crystal  space group  case  theory  result
rhenium osmium boride (ReOsB3)  Pnnm, No. 58  isolated Cu solute atom  r2SCAN  Cu solution enthalpy 2.32 eV; solution energy of Cu at the solubility limit 2.32 eV; misfit volume of Cu -1.3 Å³; heat of solution at saturation minus that from the element 0.00 eV
In2AsP  I-42d, No. 122  -  r2SCAN  calculated electronic band gap 0.53 eV
layered perovskite Sr2MoO4  -  -  r2SCAN  density 5.61 g/cm³; energy relative to competing phases -7 meV atom⁻¹; atomization energy per atom 5.69 eV/atom; density of states at the Fermi level 0.14 per eV per atom
SrFe2As2 (strontium iron arsenide)  I4/mmm, No. 139  (107) surface  r2SCAN  WF 3.39 eV
mercury cadmium oxide (HgCd3O4)  I-42m, No. 121  -  r2SCANh  calculated electronic band gap 0.22 eV
platinum copper germanide (Pt14CuGe)  P4/mmm, No. 123  -  r2SCAN  atomic volume 15.1 Å³ per atom
thorium protactinium telluride (ThPa2Te9)  Pbcn, No. 60  -  optB86b-vdW  atomic volume 33.7 Å³ per atom
BaW4B4  I-42m  (001) surface  r2SCAN  surface energy per unit area 0.18 J m-2